Formula; Symmetry; System; Functional; Result
MgHg2CdSe4; I-42m; (001) surface; r2SCAN+rVV10; ionization energy 5.9 eV
La5RhS4; I4/m, #87; -; r2SCAN meta-GGA; volume 26 Å³ per atom
CdAl2SnN4; Pc, #7; -; r2SCAN meta-GGA; electronic permittivity by r2SCAN 5.47
BaGaI3; Pnma; -; HSE06 hybrid DFT; magnetic moment 0.0 μB per atom
Fe2Rh3Al; P-3m1, #164; -; r2SCAN meta-GGA; "shear modulus 87 GPa; Young's modulus 230 GPa"
SrGa6Al6O19; P6_3mc, #186; -; r2SCAN meta-GGA; formation energy -2.8 eV per atom
Bi6Zr9Te16; P-1, #2; -; r2SCAN+rVV10; bulk modulus 32 GPa
Pd2Cu3Hg2(0 1 0) surface; Cmmm, #65; -; the study of adsorption in BEEF-vdW (on RPBE's structures); "spread of the adsorption energy of O over BEEF-vdW's ensemble 0.16 eV; spread of the adsorption energy of OOH over BEEF-vdW's ensemble 0.25 eV; spread of the adsorption energy of O less that of OOH over BEEF-vdW's ensemble 0.17 eV"
LaMg3Sb3(11-23) surface; R-3, #148; -; r2SCAN+rVV10; surface energy 0.6 J/m²
ThGa3; P63/mmc; (10-11) surface; r2SCAN meta-GGA; work function 4.1 eV
Cd2Zn; P-3m1; -; r2SCAN+rVV10; "density 8.41 g/cm³; cohesive energy 1.36 eV/atom; states at Fermi level 0.303 per eV per atom"
MnAl5F18; P-1, #2; -; r2SCAN0; volume 12 Å³ per atom